DFT results

- elemental silicon (Fd-3m), interstitial V at the full screw dislocation core, Burgers vector 1/2⟨110⟩, line along ⟨110⟩, core structure: glide set, reconstructed with a double period, one defect per 15.4 Å of line: DFT (r2SCAN) (remark: this method missed its lab check; the clean core has a lower form, which was corrected for) segregation energy to the dislocation for charge state +1, sign chosen so that positive means attraction 0.41 eV, segregation energy to the dislocation for charge state 0, sign chosen so that positive means attraction 0.69 eV
- InP (F-43m), P vacancy at the In core of the Lomer edge dislocation, Burgers vector 1/2⟨110⟩, line along ⟨110⟩, glide plane (001), core structure: 5/7 ring, one defect per 16.7 Å of line: DFT (r2SCAN) (remark: this method missed its lab check in Si; includes the potential of a charged line, which depends on the cell; the crystal between the cell's cores is strongly sheared) segregation energy to the dislocation for charge state +1, sign chosen so that positive means attraction 1.98 eV
- SiC (P63mc), S on C's site at the C core of the Frank partial of vacancy type, 4H polytype, Burgers vector 1/4[0001], line along ⟨11-20⟩, fault plane (0001), lowest core structure found, one defect per 12.3 Å of line: dielectric-dependent r2SCAN hybrid on r2SCAN geometries (remark: the same calculation in r2SCAN missed its lab check in Si) dislocation binding energy with the Fermi level at the middle of the band gap, positive if attractive, defect charge +2 in the bulk and +1 at the dislocation core 1.84 eV